First-principles data

1. amorphous indium-zinc oxide (1:5 In:Zn), O atom (bonded to 1 In and 3 Zn; 3.46 Å from the defect) at interstitial H (charge -1; as a hydroxyl; nearest metals Zn at 2.4 Å, Zn at 2.5 Å, Zn at 2.5 Å, Zn at 2.6 Å and Zn at 2.7 Å): LAK on r2SCAN geometries (remark: such values missed their lab check; a learned potential made the glass; metals trap two of the electrons, and in HSE06 such forms are almost never as stable as charge +1; includes a lasting rearrangement of the glass) ¹⁷O quadrupole coupling constant (C_Q) -1.79 MHz
2. amorphous indium gallium zinc oxide with an atomic ratio of In:Ga:Zn = 3:1:1, O atom (bonded to 2 In and 1 Ga; 3.48 Å from the defect) at an O vacancy (charge 0; the missing O was bonded to 2 In and 1 Zn; nearest metals In at 1.3 Å, In at 2.2 Å, Zn at 2.8 Å, Ga at 3.2 Å and In at 3.5 Å): DFT-r2SCAN (remark: such values missed their lab check; a learned potential made the glass; includes a lasting rearrangement of the glass) ¹⁷O quadrupole coupling constant (C_Q) 4.52 MHz, EFG asymmetry parameter η 0.67
3. amorphous In-Ga-Zn oxide (In:Ga:Zn = 2:2:1), O atom (bonded to 3 Ga; 3.59 Å from the defect) at interstitial H (charge -1; as a hydroxyl; nearest metals Zn at 2.5 Å, Ga at 2.5 Å, In at 2.7 Å, Ga at 2.8 Å and Ga at 2.8 Å): DFT-r2SCAN (remark: such values missed their lab check; a learned potential made the glass; metals trap two of the electrons, and in HSE06 such forms are almost never as stable as charge +1) ¹⁷O quadrupole coupling constant (C_Q) 5.08 MHz, EFG asymmetry parameter η 0.07
4. amorphous In-Ga-Zn oxide (In:Ga:Zn = 4:1:1), O atom (bonded to 2 In and 2 Ga; 2.86 Å from the defect) at an O vacancy holding one H (charge -1; as H on metal; the missing O was bonded to 3 In and 1 Ga; nearest metals In at 1.6 Å, In at 1.7 Å, In at 2.5 Å, In at 3.3 Å and In at 3.4 Å): LAK on r2SCAN geometries (remark: such values missed their lab check; a learned potential made the glass; it may ionize in a larger cell; metals trap two of the electrons, and in HSE06 such forms are almost never as stable as charge +1) ¹⁷O quadrupole coupling constant (C_Q) 3.60 MHz
5. amorphous indium-zinc oxide (1:1 In:Zn), O atom (bonded to 2 In and 2 Zn; 2.78 Å from the defect) at an O vacancy (charge 0; the missing O was bonded to 1 In and 3 Zn; nearest metals Zn at 1.4 Å, Zn at 1.8 Å, Zn at 1.9 Å, In at 2.3 Å and Zn at 3.0 Å): DFT-r2SCAN (remark: such values missed their lab check; a learned potential made the glass) ¹⁷O quadrupole coupling constant (C_Q) 2.24 MHz, EFG asymmetry parameter η 0.83
6. amorphous InGaZnO4 (cooled at 270 K/ps), O atom (bonded to 1 In, 1 Ga and 1 Zn; 3.40 Å from the defect) at interstitial H (charge -1; as a hydroxyl; nearest metals Ga at 2.2 Å, Ga at 2.3 Å, Ga at 2.6 Å, Zn at 2.7 Å and Ga at 2.8 Å): HSE06 on r2SCAN geometries (remark: such values missed their lab check; a learned potential made the glass; metals trap two of the electrons, and in HSE06 such forms are almost never as stable as charge +1; includes a lasting rearrangement of the glass) ¹⁷O quadrupole coupling constant (C_Q) 5.34 MHz
7. amorphous indium gallium zinc oxide with an atomic ratio of In:Ga:Zn = 3:1:2, O atom (bonded to 3 In and 1 Zn at 1.98 to 2.23 Å), defect-free, melt-quenched sample 2: DFT-r2SCAN (remark: such values missed their lab check; a learned potential made the glass) ¹⁷O quadrupole coupling constant (C_Q) 1.33 MHz, EFG asymmetry parameter η 0.78
8. amorphous indium-gallium oxide (1:5 In:Ga), O atom (bonded to 1 In and 3 Ga at 1.86 to 2.32 Å), defect-free, melt-quenched sample 2: DFT-r2SCAN (remark: such values missed their lab check; a learned potential made the glass) ¹⁷O quadrupole coupling constant (C_Q) -2.68 MHz, EFG asymmetry parameter η 0.55
9. amorphous indium gallium zinc oxide with an atomic ratio of In:Ga:Zn = 2:1:2, O atom (bonded to 3 In and 1 Ga; 3.19 Å from the defect) at an O vacancy (charge +2; the missing O was bonded to 3 In and 1 Zn; nearest metals In at 2.1 Å, Zn at 2.1 Å, In at 2.3 Å, In at 2.7 Å and In at 3.3 Å): LAK on r2SCAN geometries (remark: such values missed their lab check; a learned potential made the glass) ¹⁷O quadrupole coupling constant (C_Q) -4.09 MHz
10. amorphous indium gallium zinc oxide with an atomic ratio of In:Ga:Zn = 1:1:4, O atom (bonded to 1 In and 3 Zn; 3.76 Å from the defect) at an O vacancy holding two H (charge +2; as one H on metal and a hydroxyl; the missing O was bonded to 1 Ga and 2 Zn; nearest metals Ga at 1.8 Å, Zn at 1.9 Å, Zn at 2.9 Å, Ga at 3.3 Å and Zn at 3.4 Å): HSE06 on r2SCAN geometries (remark: such values missed their lab check; a learned potential made the glass) ¹⁷O quadrupole coupling constant (C_Q) 1.75 MHz
11. amorphous In-Ga-Zn oxide (In:Ga:Zn = 10:1:1), O atom (bonded to 3 In and 1 Ga; 3.76 Å from the defect) at an O vacancy holding two H (charge 0; as two H on metals; the missing O was bonded to 3 In and 1 Zn; nearest metals In at 2.1 Å, In at 2.2 Å, Zn at 2.3 Å, In at 3.1 Å and In at 3.2 Å): LAK on r2SCAN geometries (remark: such values missed their lab check; a learned potential made the glass) ¹⁷O quadrupole coupling constant (C_Q) -3.04 MHz
12. amorphous gallium-zinc oxide (1:1 Ga:Zn), O atom (bonded to 1 Ga and 3 Zn; 2.77 Å from the defect) at an O vacancy (charge 0; the missing O was bonded to 1 Ga and 3 Zn; nearest metals Ga at 1.6 Å, Zn at 1.8 Å, Zn at 2.5 Å, Zn at 2.7 Å and Ga at 3.6 Å): HSE06 on r2SCAN geometries (remark: such values missed their lab check; a learned potential made the glass) ¹⁷O quadrupole coupling constant (C_Q) 2.04 MHz